| compound | case | functional | remark | result |
|---|---|---|---|---|
| reaction RuCp2* → Ru(Cp)* + (Cp)* on Ru(0001) precovered with 1.3 (Cp) per nm² | A = 1.59 nm² | harmonic transition-state theory on optB88-vdW//rev-vdW-DF2 | the same calculation in rev-vdW-DF2 missed its lab check on clean surfaces' barriers; DFT didn't follow the whole path; may be too fast, as any rise to the separated fragments isn't counted | log10 of the forward rate constant in s⁻¹ at 200 °C -2.3; log10 of the forward rate constant in s⁻¹ at 300 °C 0.3; log10 of the forward rate constant in s⁻¹ at 400 °C 2.2; log10(sr) at 300 °C, with sr the reactive sticking coefficient without blocking by the layer -8.3 |
| HCOOH(a) → HCOO(a) + H(a) on the Mo(111) facet | - | harmonic transition-state theory on rev-vdW-DF2 | this method missed its lab check on barriers | log10 of the forward rate constant in s⁻¹ at 200 °C 9.0; log10 of the forward rate constant in s⁻¹ at 300 °C 9.6; log10 of the forward rate constant in s⁻¹ at 400 °C 10.1; lg(k_rev/s⁻¹) at 300 °C, site-normalised, unit coverages -0.6; common logarithm of the reaction probability per molecule striking the surface from the gas at 300 °C 0.0 |
| H abstraction from Si2H6* forming SiH3SiH2* and H* on Rh(111) functionalized with 1.9 acac per nm² | 1.57 nm² cell, acac: acetylacetonate | harmonic transition-state theory on optB88-vdW//rev-vdW-DF2 | the same calculation in rev-vdW-DF2 missed its lab check on clean surfaces' barriers; an adsorbed state may be short-lived; only a state on top of the layer, and a chemisorbed one may have been missed; it may split as it lands; the saddle is mainly another motion than the bond's breaking | log10 of the forward rate constant in s⁻¹ at 200 °C 6.6; log10 of the forward rate constant in s⁻¹ at 300 °C 7.4; log10 of the forward rate constant in s⁻¹ at 400 °C 7.9 |